First-principles data

crystal & case & method & remark & relative weight of the specified vibration in the band [%] \\
\hline
OH-terminated α-cristobalite SiO$_2$(101) with 4.9 single Si-OH groups per nm² & band of the rock of CH2 bonded to C and Zn (mixed with the rock of CH3 bonded to C; one mode per cell) at the reacting site after the step Hf-O-H* + ZnEt2 → Hf-O-ZnEt* + C2H6 (earlier: HfCl4 binds at O-H and loses Cl as HCl, then H2O replaces the grafted group's Cl with OH, releasing HCl (three times)), 1.6 nm² cell & r2SCAN+rVV10 & the product may have lower forms & 68 \\